First-principles data

Crystal  Symmetry  System  Theory  Remark  Result
RhIn2  Fm-3m  -  r2SCAN+SOC  -  N(E) within ~0.2 eV of EF 0.495 states/eV per atom; avg. Fermi velocity vF 8.754 10⁵ m/s
Zr2VTe6  -  neutral Te vacancy (Vac_Te) (next to 3 Zr) in a sheet, 27-atom cell, chemical potentials of the pure elements  MACE-MPA-0 (machine-learned potential)  -  formation energy E_f 1.63 eV
Y3CuGeS7  P63  As substituting for S (site 3 of 3), 1 in 14  DFT (LDA)  doubtful: the moment doesn't fit the electron count, so bands are partly filled on this k-mesh  net spin magnetisation per cell 0.638 μ_B; largest local magnetic moment (spin contribution) 0.288 μ_B
Sc3Pd12Sn  P4/mmm, #123  neutral Pd vacancy (V_Pd) (site 4 of 5), 32-site supercell  DFT-r2SCAN  -  N(E) within ~0.4 eV of EF 0.503 states/eV per atom
SnZnTe2  P6_3mc, #186  sheet, 2-layer  HISS  doubtful  ionization energy 6.39 eV
LiAlH4  I41/a  (001) surface, 7.8 Å film  DFT-HSE06  -  calculated energy gap 5.45 eV
(110) BaAsF surface  Cmcm, #63  thickness t = 8.5 Å  DFT-HSE06  -  calculated energy gap 0.00 eV
Al6N3P2As  Pm, #6  -  LC-ωPBE  -  calculated widest band gap in the vicinity of the Fermi level 4.924 eV; calculated E_gap (HOMO-LUMO) 4.924 eV
(110) Au5In surface  P2/m, #10  thickness t = 8.5 Å  DFT-PBEsol  -  calculated energy gap 0.00 eV
Mg3V2O8  R-3m, #166  -  DFT-PBEsol  -  bulk modulus K 119 GPa
In8P4As3Sb  P3m1, #156  neutral Sb-on-P antisite (Sb_P) (site 3 of 4), 48-atom cell, chemical potentials of the pure elements  DFT-PBEsol  -  formation energy E_f 0.33 eV
ScGe2BiSe5  P3m1, #156  Ge-site Li (Li_Ge) (site 2 of 2), on 1 of 8 sublattice sites  vdW-DF3-opt2  doubtful: it includes the strain energy of another functional's geometry  substitutional energy -1.44 eV